Q: What does PBEsol give for SrVZnF$_6$ (P312)?
A: The average volume per atom is 14.3 Å3/atom.

Task: estimate the PBEsol result for Co5CuGa4 (P4/mmm).
Answer: transverse wave speed c$_T$ in a polycrystalline solid 3.076 km/s and Θ$_D$ (elastic) 456.2 K

Q: What does BEEF-vdW give for a neutral H interstitial in SrRhO6At (P312) (27-atom cell)?
A: The net spin magnetic moment per cell is 1 μ_B and the largest local magnetic moment (spin contribution) is 0.319 μ_B.

Q: What does r2SCAN give for the neutral $\mathrm{N_{i}}$ defect in Ca$_5$InSi$_2$ (Fmmm) (supercell size: 32 atoms)?
A: The maximum change in position of a host atom is 0.491 angstrom.

Q: What does PBEsol give for the $\mathrm{P_{Ge}}$ defect (site 2 of 5) in Ge$_7$C (Pmm2) (x_P = 7.14%)?
A: The near-Fermi-level density of states (DOS, window half-width ≈ 0.4 eV) is 0.156 states/eV per atom.

Task: estimate the PBEsol result for K2MgSnTe4 (I-42m).
Answer: average volume per atom 32.8 Å3/atom

Q: What does mBEEF give for ScTiPt (P$\bar{6}$2m) (remark: doubtful: it includes the strain energy of another functional's geometry)?
A: The E$_f$ is -0.98 eV per atom.

Task: estimate the WC result for a (100)-oriented surface of SrLaAgSe$_3$ (P2$_1$/m) (15.3 Å slab).
Answer: ionization energy 4.92 eV

Task: estimate the r2SCAN result for a (110)-oriented film of Fe$_3$PtNi$_2$ (slab thickness of about 7 Å, indexed in the ordered cell, Fe atoms nearest the surface replaced with W).
Answer: total magnetic moment per atom 0.50 μ_B/atom

Task: estimate the HSE06 result for a (100)-oriented surface of MnPdP (P4/nmm) (5.4 Å slab) (remark: doubtful: it includes the strain energy of another functional's geometry).
Answer: surface energy 0.47 J m-2

Q: What does HSE06+D3(BJ) give for the neutral $\mathrm{Vac_{H}}$ defect in SrH$_2$S$_2$ (P$\bar{3}$m1) (supercell size: 45 atoms) (remark: doubtful: differences from other cells or methods may come from unequal k-meshes, smearings or other settings)?
A: The largest local magnetic moment (spin contribution) is 0.786 μ_B.

Q: What does PBEsol give for the neutral $\mathrm{Ga_{P}}$ defect (next to 4 In) in In$_3$Ga$_2$P$_2$Sb$_3$ (Cm) (relative to the pure elements, supercell of 30 atoms)?
A: The defect formation enthalpy ΔH$_f$ is 1.54 eV.